First-principles data

| Formula | Space group | System | Functional | Remark | ΔE_sub [eV] |
|---|---|---|---|---|---|
| Sn2GeSi2 | C2/m | Ga substituting for Ge, 1 in 6 | optB86b-vdW | doubtful: it includes the strain energy of another functional's geometry | 0.02 |